First-principles data

Q: What does RPBE//rev-vdW-DF2 give for the reaction RuCp2(g) + 1/3 (CH3)3CNH2(g) → Ru(s) + 2 CpH(g) + 1/3 CH3CCH(g) + 1/3 HCN(g) (remark: this method missed its lab check, putting depositions too far uphill)?
A: The Gibbs reaction energy at 300 °C, all gases at 1 bar each is 0.04 eV.

Q: What does rev-vdW-DF2 give for the reaction 4 Al(C2H5)3(g) + TiCl4(g) → Ti(s) + 4 Al(C2H5)2Cl(g) + 4 C2H4(g) + 2 H2(g) (remark: this method missed its lab check, putting depositions too far uphill)?
A: The Gibbs reaction energy at 200 °C, all gases at 1 bar each is -0.19 eV, the Gibbs reaction energy at 300 °C, all gases at 1 bar each is -0.85 eV and the Gibbs reaction energy at 400 °C, all gases at 1 bar each is -1.50 eV.